According to DFT-LDA, a sheet of SnSe5 [C2/m] (1 layer) has an electron affinity χ of 5.5 eV. According to AM05, the (11-20) surface of LiSrP [P63/mmc] (6.5 Å film) has an electron affinity χ of 2.5 eV.